DFT results

When the reaction IrF* → Ir* + F* on Ir(111) precovered with 16.5 Si per nm² (1.03 nm² cell) is calculated with rev-vdW-DF2 (remark: the layer has a lower arrangement that the search missed; the barrier may be far too high, as the path may not begin at the reactant's lowest pose; the surface itself rearranges; counts from the reactant's rearranged layer; the top may be too high, as its layer is in a higher form than the reactant's; the layer is metastable), the Ir-F bond length in the transition state (breaking bond) is 2.09 Å, the TS imaginary mode frequency with a frozen slab (absolute value) is 23 cm-1, the net Bader charge on the adsorbate in the activated complex is -1.79 e and the E_ZPE(TS) − E_ZPE(IS) is -0.02 eV.